First-principles data

An ordered monolayer of the phosphonic acid C4H11O3P (R-PO(OH)2 → RPO3H* + ½ H2, R = butyl) on (110) face of bare niobium (areal density 5.21 nm⁻², 2-molecule supercell) was studied in optB88-vdW on rev-vdW-DF2 geometries (remark: not checked against measurements; noisy by about 0.05 eV), where its work function of the unfunctionalized surface equals 4.70 eV.
Within rev-vdW-DF2, an ordered monolayer of the phosphonic acid C7H9O3P (R-PO(OH)2 → RPO3H* + ½ H2, R = benzyl) on bare Ir(111) (4.49 molecules per nm², 2 per cell) (remark: not checked against measurements) is found to have a work function of the unfunctionalized surface of 5.79 eV.
An ordered monolayer of the amine C6H7N (R-NH2 → RNH2*, R = phenyl) on (100) face of bare copper (areal density 4.51 nm⁻², 2-molecule supercell) was studied in rev-vdW-DF2 (remark: not checked against measurements), where its work function of the unfunctionalized surface equals 4.81 eV.
An ordered monolayer of the amine C6H7N (R-NH2 → RNH2*, R = phenyl) on bare RuO2(110) (3.4 molecules per nm², 2 per cell) was studied in BEEF-vdW on rev-vdW-DF2 geometries (remark: not checked against measurements; r2SCAN+rVV10's magnetism here may be an artefact), where its work function of the unfunctionalized surface equals 5.79 eV.
An ordered monolayer of the phosphonic acid C10H6F17O3P (R-PO(OH)2 → RPO3H* + ½ H2, R = 1H,1H,2H,2H-perfluorodecyl) on (0001) face of bare titanium (areal density 2.25 nm⁻², 1-molecule supercell) was studied in BEEF-vdW on rev-vdW-DF2 geometries (remark: not checked against measurements; r2SCAN+rVV10's magnetism here may be an artefact), where its work function of the unfunctionalized surface equals 4.53 eV.
An ordered monolayer of the carboxylic acid C13H23F3O2 (R-COOH → RCOO* + ½ H2, R = 12,12,12-trifluorododecyl) on (111) face of bare rhodium (areal density 4.6 nm⁻², 2-molecule supercell) was studied in optB88-vdW on rev-vdW-DF2 geometries (remark: not checked against measurements; noisy by about 0.05 eV), where its work function of the unfunctionalized surface equals 5.47 eV.
Within BEEF-vdW on rev-vdW-DF2 geometries, an ordered monolayer of the carboxylic acid C7HF5O2 (R-COOH → RCOO* + ½ H2, R = pentafluorophenyl) on (111) face of bare aluminum (areal density 2.9 nm⁻², 1-molecule supercell) (remark: not checked against measurements) is found to have a work function of the unfunctionalized surface of 4.26 eV.
Within optB88-vdW on rev-vdW-DF2 geometries, an ordered monolayer of the thiol C11H24OS (R-SH → RS* + ½ H2, R = 11-hydroxyundecyl) on (111) face of bare nickel (areal density 3.85 nm⁻², 1-molecule supercell) (remark: not checked against measurements; noisy by about 0.05 eV) is found to have a work function of the unfunctionalized surface of 5.39 eV.
An ordered monolayer of the carboxylic acid C12H24O3 (R-COOH → RCOO* + ½ H2, R = 11-hydroxyundecyl) on (110) face of bare tantalum (areal density 4.35 nm⁻², 1-molecule supercell) was studied in BEEF-vdW on rev-vdW-DF2 geometries (remark: not checked against measurements), where its work function of the unfunctionalized surface equals 5.01 eV.
An ordered monolayer of the amine C8H19N (R-NH2 → RNH2*, R = octyl) on (111) face of bare platinum (areal density 4.28 nm⁻², 2-molecule supercell) was studied in optB88-vdW on rev-vdW-DF2 geometries (remark: not checked against measurements; noisy by about 0.05 eV), where its work function of the unfunctionalized surface equals 5.99 eV.
Within optB88-vdW on rev-vdW-DF2 geometries, an ordered monolayer of the phosphonic acid C12H11O3P (R-PO(OH)2 → RPO3H* + ½ H2, R = biphenyl-4-yl) on (111) face of bare silver (areal density 4.63 nm⁻², 2-molecule supercell) (remark: not checked against measurements; noisy by about 0.05 eV) is found to have a work function of the unfunctionalized surface of 4.79 eV.
An ordered monolayer of the phosphonic acid C6H6F9O3P (R-PO(OH)2 → RPO3H* + ½ H2, R = 1H,1H,2H,2H-perfluorohexyl) on uncoated RuAl(110) substrate (areal density 3.19 nm⁻², 2-molecule supercell) was studied in optB88-vdW on rev-vdW-DF2 geometries (remark: not checked against measurements; r2SCAN+rVV10's magnetism here may be an artefact; noisy by about 0.05 eV), where its work function of the unfunctionalized surface equals 4.92 eV.
Within optB88-vdW on rev-vdW-DF2 geometries, an ordered monolayer of the thiol C11H22S (R-SH → RS* + ½ H2, R = undec-10-enyl) on (111) face of bare gold (areal density 5.49 nm⁻², 2-molecule supercell) (remark: not checked against measurements; noisy by about 0.05 eV; without the herringbone reconstruction) is found to have a work function of the unfunctionalized surface of 5.49 eV.